r²SCAN+SOC run on Ti₂V₄MoWGe₄ in Cm finished: density of states within about 0.4 eV of the Fermi energy = 0.637 states/eV per atom